HF2⁻ attack on a SiF3-N(CH3)2 cluster representing SiCN with Si–N bond rupture in aqueous medium, 3 further explicit waters, etchant at 1 mol/L, associative path | ωB97M-V/SMD//B3LYP-D4 (remark: this method missed its lab check) | relative electronic energy of the pre-reactive complex (separated reactants set to zero) -20.2 kJ mol⁻¹ | electronic energy of the first saddle point (Si–F bond making with H transfer) relative to the separated-reactant asymptote -20.9 kJ mol⁻¹ | ΔE_elec of the first intermediate (adduct) vs. separated reactants -76.1 kJ mol⁻¹ | second-step (2 H transfers) transition-state electronic energy relative to the reactants at infinite separation -62.2 kJ mol⁻¹ | electronic energy of the second reaction intermediate (adduct) measured from the reactants at infinite separation -128.9 kJ mol⁻¹ | electronic energy of the third transition state (formation of the Si–F bond) with respect to the isolated reactants -114.6 kJ mol⁻¹
Si-O bond-breaking step in the etching of borosilicate glass by aqueous H3PO4 + H3O⁺ (cluster model Si(OH)3-OB(OH)2), 3 further explicit waters, etchant at 1 mol/L, its parts already together, associative path | ωB97M-V/SMD//B3LYP-D4 (remark: this method missed its lab check) | relative electronic energy of the pre-reactive complex (separated reactants set to zero) -49.6 kJ mol⁻¹ | ΔE_elec of TS1 (Si-O formation) vs. separated reactants -24.7 kJ mol⁻¹ | ΔE_elec of the first intermediate (adduct) vs. separated reactants -37.5 kJ mol⁻¹ | electronic energy of TS2 (H transfer) relative to the separated reactants -23.0 kJ mol⁻¹ | electronic energy of the second reaction intermediate (adduct) measured from the reactants at infinite separation -33.4 kJ mol⁻¹ | electronic energy of TS3 (Si-O bond cleavage) relative to the separated reactants -27.3 kJ mol⁻¹
aqueous cleavage of the Ge-O bond of Ge(OH)3-OSiH3 (a cluster model of SiGe's oxide) by oxalic acid, 3 further explicit waters, etchant at 1 mol/L, associative path | ωB97M-V/SMD//B3LYP-D4 (remark: this method missed its lab check) | relative electronic energy of the pre-reactive complex (separated reactants set to zero) -41.0 kJ mol⁻¹ | ΔE_elec of TS1 (Ge-O formation) vs. separated reactants -30.8 kJ mol⁻¹ | ΔE_elec of the first intermediate (adduct) vs. separated reactants -38.0 kJ mol⁻¹ | electronic energy of TS2 (H transfer) relative to the separated reactants -27.3 kJ mol⁻¹ | electronic energy of the second reaction intermediate (adduct) measured from the reactants at infinite separation -47.9 kJ mol⁻¹ | electronic energy of the third transition state relative to the separated reactants (Ge-O forms and 3 H transfers) -18.8 kJ/mol
aqueous oxidation of the Si-Si bond of Si(NH2)3-SiH3 (a cluster model of silicon-rich nitride) by peracetic acid, 3 further explicit waters, etchant at 1 mol/L, multistep oxidation | ωB97M-V/SMD//B3LYP-D4 (remark: this method missed its lab check) | relative electronic energy of the pre-reactive complex (separated reactants set to zero) -47.1 kJ mol⁻¹ | ΔE_elec of TS1 (Si-O formation) vs. separated reactants -33.0 kJ mol⁻¹ | E_el(adduct intermediate) − E_el(separated reactants) -97.1 kJ mol⁻¹ | electronic energy of the second transition state relative to the separated reactants (2 Si-O bonds form, Si-Si breaks and O-O breaks) -66.4 kJ/mol | electronic energy of the product complex relative to the isolated reactants -694.0 kJ mol⁻¹